First-principles data

formula & method & remark & distance to the closest Ti atom at the transition state for the easiest surface hop [Å] & adatom z coordinate at the saddle point of the easiest hop, with the clean surface's topmost atom at z = 0 [Å] & Hirshfeld spin moment (absolute value) of the diffusing adatom at the top of the lowest hopping barrier [μ_B] \\
\hline
individual Mn adatom on Ti(0001) at +3% (tensile) in-plane biaxial strain & DFT-PBEsol & functionals disagree on its spin & 2.08 & 1.38 & 0.23 \\